First-principles data

hydroxylated (001) surface of monoclinic HfO2 with 7.6 bridging OH groups per nm², surface Hf atom (bonded to 6 O, and to Cl of the adsorbate; 1.1 Å below the adsorbate-free surface's top heavy atom) beside the adsorbed product of the step O-H* + Si2Cl6 → O-Si(SiCl3)Cl2* + HCl (SiCl3 = trichlorosilyl), surface coverage 0.95 nm⁻² by r2SCAN+rVV10 (remark: the product may have lower forms) -> shortest bond length Hf-O 1.98 Å, longest bond length Hf-O 2.28 Å, bond length Hf-Cl (to the adsorbate) 2.68 Å